* FePt2Ni (P4/mmm, tetragonal), under uniaxial strain of +2% in the [001] direction: PBEsol magnetic moment per atom 1.17 μB/atom